{"formula": "In3Al2P5", "sg": "C2/m", "case": "Cd substituting for Al, 1 in 6", "xc": "optB86b-vdW", "D(E) averaged from about 0.4 eV below to about 0.4 eV above EF [states/eV per atom]": 0.458}
{"formula": "CIn2La6", "sg": "Fm-3m", "xc": "HISS", "D(E) averaged from about 0.4 eV below to about 0.4 eV above EF [states/eV per atom]": 0.730}
{"formula": "Ca2InIr2Sn3", "sg": "Cm", "case": "neutral tin antisite on the calcium site (next to 2 In, 3 Ir and 8 Sn), 32-atom host supercell", "xc": "r2SCAN", "D(E) averaged from about 0.4 eV below to about 0.4 eV above EF [states/eV per atom]": 0.355}
{"formula": "B8FeW15", "sg": "Imm2", "xc": "HSE06", "D(E) averaged from about 0.4 eV below to about 0.4 eV above EF [states/eV per atom]": 0.377, "spin polarization near EF [%]": -2.63, "largest atomic spin magnetic moment [μB]": 3.040}
{"formula": "CGe5Si6", "sg": "Pm", "case": "neutral native carbon interstitial, 24-atom host supercell", "xc": "GFN1-xTB (tight binding)", "remark": "doubtful: the average over energy may be far from the value at the Fermi level itself, and can even change the other way", "D(E) averaged from about 0.4 eV below to about 0.4 eV above EF [states/eV per atom]": 0.173}
{"formula": "AuBa6Pd2Rh", "sg": "R3", "xc": "LDA", "D(E) averaged from about 0.4 eV below to about 0.4 eV above EF [states/eV per atom]": 0.618}
{"formula": "Bi2Hf3VZr3", "sg": "P31m", "xc": "HSE06", "D(E) averaged from about 0.4 eV below to about 0.4 eV above EF [states/eV per atom]": 0.591}
{"formula": "bcc W", "observed": "shear modulus = 157 GPa (polycrystal, 298 K, typical value, isotropic), Young's modulus = 400 GPa (bulk), C11 = 501 GPa (cubic, single crystal, 293 K), C12 = 198 GPa (bcc, single crystal, 298 K), C44 = 152 GPa (cubic, single crystal)", "xc": "PBEsol", "D(E) averaged from about 0.4 eV below to about 0.4 eV above EF [states/eV per atom]": 0.481, "G_Hill [GPa]": 156.4, "E_Hill [GPa]": 404.3, "C11 [GPa]": 546.7, "C12 [GPa]": 213.0, "C44 [GPa]": 149.9}
{"formula": "AuLa2Rh3Sb4", "sg": "P-4m2", "case": "neutral rhodium antisite on the antimony site (site 3 of 3), 30-atom host supercell", "xc": "PBEsol", "D(E) averaged from about 0.4 eV below to about 0.4 eV above EF [states/eV per atom]": 0.594}
{"formula": "GePt3Si3Ti", "sg": "Pm", "case": "neutral silicon-site vacancy (next to 5 Pt, 2 Si and 1 Ti), 32-atom host supercell", "xc": "HSE06", "D(E) averaged from about 0.4 eV below to about 0.4 eV above EF [states/eV per atom]": 0.266}
{"formula": "Ir2SrZn", "sg": "R-3m", "xc": "r2SCAN+SOC", "D(E) averaged from about 0.4 eV below to about 0.4 eV above EF [states/eV per atom]": 0.683}
{"formula": "As4Cd", "sg": "P21/c", "case": "lead atom occupying an arsenic lattice site (4-fold site), 1 out of 24", "xc": "r2SCAN", "D(E) averaged from about 0.4 eV below to about 0.4 eV above EF [states/eV per atom]": 0.116}
{"formula": "CoGe2RuY", "sg": "I-4m2", "case": "arsenic atom occupying a germanium lattice site, 25% As substitution", "xc": "WC", "D(E) averaged from about 0.4 eV below to about 0.4 eV above EF [states/eV per atom]": 0.490}
{"formula": "BIr", "sg": "Cmcm", "xc": "PBEsol", "D(E) averaged from about 0.4 eV below to about 0.4 eV above EF [states/eV per atom]": 0.128}
{"formula": "MgS2Sc", "sg": "R-3m", "case": "neutral native sulfur interstitial, 28-atom host supercell", "xc": "HSE06", "D(E) averaged from about 0.4 eV below to about 0.4 eV above EF [states/eV per atom]": 0.249}
{"formula": "Cu2NiO5Si", "sg": "C2/m", "case": "neutral native nickel interstitial, 36-atom host supercell", "xc": "PBEsol", "remark": "doubtful: the moment doesn't fit the electron count, so bands are partly filled on this k-mesh", "D(E) averaged from about 0.4 eV below to about 0.4 eV above EF [states/eV per atom]": 0.352, "spin polarization near EF [%]": -5.33, "net spin magnetization integrated over the cell [μB]": 9.773, "largest atomic spin magnetic moment [μB]": 1.548}
{"formula": "F3PdTl", "sg": "Pm-3m", "case": "neutral fluorine-site vacancy, 40-atom host supercell", "xc": "r2SCAN", "D(E) averaged from about 0.4 eV below to about 0.4 eV above EF [states/eV per atom]": 0.288}
{"formula": "Pt8Zn4SiGe3", "sg": "Cm", "xc": "PBEsol", "D(E) averaged from about 0.4 eV below to about 0.4 eV above EF [states/eV per atom]": 0.339, "Pt2ZnSi–Pt2ZnGe mixing energy (P21/m endmembers as reference) [meV atom⁻¹]": 1.527}
{"formula": "NbTiZn4", "sg": "F-43m", "case": "neutral niobium-site vacancy, 24-atom host supercell", "xc": "PBEsol", "D(E) averaged from about 0.4 eV below to about 0.4 eV above EF [states/eV per atom]": 0.819}
{"formula": "Ba2Nb5O9", "sg": "P4/mmm", "case": "C substituting for O (site 1 of 4), 1 in 18", "xc": "r2SCAN", "D(E) averaged from about 0.4 eV below to about 0.4 eV above EF [states/eV per atom]": 0.253}
{"formula": "AlGa2Sc2", "sg": "P4/mbm", "case": "neutral aluminum-site vacancy, 30-atom host supercell", "xc": "LDA", "D(E) averaged from about 0.4 eV below to about 0.4 eV above EF [states/eV per atom]": 0.549}
{"formula": "MoSiTa", "sg": "P-62m", "case": "arsenic atom occupying a silicon lattice site (6-fold site), 1 out of 9", "xc": "mBEEF", "D(E) averaged from about 0.4 eV below to about 0.4 eV above EF [states/eV per atom]": 0.321}
{"formula": "IrRu2W", "sg": "Cmcm", "xc": "PBEsol", "D(E) averaged from about 0.4 eV below to about 0.4 eV above EF [states/eV per atom]": 0.676, "G_Hill [GPa]": 215.3, "E_Hill [GPa]": 538.4, "Poisson's ratio νH in the Hill approximation": 0.250, "longitudinal wave speed cL in a polycrystal [km/s]": 6.137, "isotropic aggregate VS [km/s]": 3.541}
{"formula": "monoclinic CoGe", "xc": "HSE06", "D(E) averaged from about 0.4 eV below to about 0.4 eV above EF [states/eV per atom]": 0.297}